Simulation summary

CeYTe3 [Cmcm] | r2SCAN+rVV10 | nearest neighbours (Y–Te): 2.98 Å | nearest neighbours (Ce–Te): 3.16 Å
NaSc(SeO3)2 [Pnma] | r²SCAN | nearest neighbours (Se–O): 1.69 Å | nearest neighbours (Sc–O): 2.06 Å | nearest neighbours (Na–O): 2.47 Å